Calculated properties

the elementary step SiI3* → SiI2* + I* over the silicon-terminated (021) facet of C49-phase TiSi2 (axis convention a < c < b) was studied in optB88-vdW//rev-vdW-DF2 (remark: not checked against measurements; the surface itself rearranges; an adsorbate has partly split), where its energy of reaction with all species adsorbed separately equals -0.56 eV.
the reaction CH2OH* → CH2* + OH* on Ir(100) was studied in r2SCAN+rVV10//rev-vdW-DF2 (remark: not checked against measurements), where its energy of reaction with all species adsorbed separately equals -0.72 eV.